DFT results

hybrid DFT (HSE06) run on ordered Zr0.5Ti0.5PtSi [R3m, No. 160], (11-20) surface, 6.3 Å thick layer (remark: doubtful: it includes the strain energy of another functional's geometry) finished: surface energy γ = 2.26 J/m^2
DFT-PBEsol run on NbCoGe2 [P4/nmm, No. 129], (100) surface, 9.2 Å thick layer finished: surface energy γ = 2.06 J/m^2
hybrid DFT (HSE06) run on Pb5Se2Te3 [I4/mmm], (100) surface, 4.5 Å film (remark: doubtful: it includes the strain energy of another functional's geometry) finished: surface energy γ = 0.16 J/m^2
vdW-DF3-opt1 run on Sr4Ba3 [I4/mmm, No. 139], (101) surface, 4.7 Å thick layer (remark: doubtful: it includes the strain energy of another functional's geometry) finished: surface energy γ = 0.43 J/m^2
rMS-RPBEl run on Zn2PdTi [F-43m, No. 216], (110) surface, 8.6 Å thick layer (remark: doubtful: it includes the strain energy of another functional's geometry) finished: surface energy γ = 1.57 J/m^2
MACE-MPA-0 (machine-learned potential) run on Bi2Mg6N [Fm-3m, No. 225], (111) surface, 5.2 Å thick layer finished: surface energy γ = 0.38 J/m^2
DFT (LDA) run on CoScC2 [P4/nmm, No. 129], (100) surface, 15.0 Å thick layer (remark: doubtful: it includes the strain energy of another functional's geometry) finished: surface energy γ = 2.63 J/m^2
DFT-PBEsol run on InCdAgS3 [Cm, No. 8], (010) surface, 8.1 Å thick layer finished: surface energy γ = 0.39 J/m^2
hybrid DFT (HSE06) run on Zn6Ir2Mg [R-3m, No. 166], (11-20) surface, 7.3 Å thick layer (remark: doubtful: it includes the strain energy of another functional's geometry) finished: surface energy γ = 1.06 J/m^2
DFT (r2SCAN) run on Cu3Pt4W [I4/mmm, No. 139], (100) surface, 3.9 Å thick layer finished: surface energy γ = 2.08 J/m^2
hybrid DFT (HSE06) run on KClF2 [R-3m, No. 166], (11-20) surface, 6.5 Å thick layer finished: surface energy γ = 0.16 J/m^2
DFT (r2SCAN) run on NbFrF6 [R-3, No. 148], (11-20) surface, 8.1 Å thick layer finished: surface energy γ = 0.11 J/m^2